First-principles data

| Compound | System | Functional | Remark | Lower limit of log10 of the uptake rate on Ru(0001) over that on chlorinated cristobalite (150 °C) | Lower limit of log10 of the uptake rate on Ru(0001) over that on chlorinated cristobalite (250 °C) | Lower limit of log10 of the uptake rate on Ru(0001) over that on chlorinated cristobalite (350 °C) | Upper limit of log10 of the uptake rate on Ru(0001) over that on chlorinated cristobalite (150 °C) | Upper limit of log10 of the uptake rate on Ru(0001) over that on chlorinated cristobalite (250 °C) | Upper limit of log10 of the uptake rate on Ru(0001) over that on chlorinated cristobalite (350 °C) |
|---|---|---|---|---|---|---|---|---|---|
| bare Ru(0001) versus α-cristobalite SiO2(101) with 4.9 Cl per nm² | initial uptake of RuO4 with no inhibitor, precursor pressure of 10 Pa | transition-state theory on rev-vdW-DF2//r²SCAN+rVV10 (no better than guessing on published processes) | this method missed its lab check on sticking probabilities; first steps on ideal surfaces, not a film's selectivity; the limits are for a further step that takes 1 s or no time; this approach missed its lab check on selectivity; uptake on Ru(0001) may be too high | 17.2 | 14.6 | 12.9 | 21.2 | 20.2 | 19.6 |